Task: estimate the rVV10 result for VTeS [P2/m] (ferromagnetic (010) planes stacked antiferromagnetically).
Answer: net spin moment 0.22 μB/atom

Q: What does r²SCAN0 give for RbRuO3 [P2_1/c] (constrained to the KRuO3 lattice) (remark: doubtful)?
A: The net spin moment is 0.20 μB/atom.